| Formula | Case | Method | Remark | Result |
|---|---|---|---|---|
| clean TiN(100) surface after addition of 5.6 Cl/nm² | recoil ejection of Cl from the surface, single trajectory, topmost Cl bonded to 1 surface Ti atom and given 4.23 eV of kinetic energy along the outward normal, 0.71 nm² supercell, T = 0 K | r2SCAN molecular dynamics | - | site-projected magnetic moment of the Cl (atomic spheres) at 12.9 fs 0.00 Bohr magnetons; site-projected magnetic moment of the Cl (atomic spheres) at 24.48 fs 0.00 Bohr magnetons; site-projected magnetic moment of the Cl (atomic spheres) at 40.99 fs 0.00 Bohr magnetons; site-projected magnetic moment of the Cl (atomic spheres) at 60.64 fs 0.22 Bohr magnetons; site-projected magnetic moment of the Cl (atomic spheres) at 88.71 fs 0.36 Bohr magnetons |
| amorphous In-Ga-Zn oxide (In:Ga:Zn = 1:1:2) | O atom (bonded to 3 In and 1 Zn; 3.98 Å from the defect) at interstitial H (charge +1; as a hydroxyl; nearest metals Zn at 2.5 Å, Zn at 2.6 Å, In at 2.8 Å, Zn at 2.8 Å and Zn at 2.9 Å) | DFT-r2SCAN | not checked against measurements; a learned potential made the glass; without the cell's charged background, about 0.2 eV higher per unit of positive charge; with the core hole its sign may differ | initial-state O 1s core-level binding energy shift relative to the O average in the defect-free film 0.01 eV; initial-state chemical shift of the O 1s XPS binding energy from the same atom's defect-free value 0.24 eV |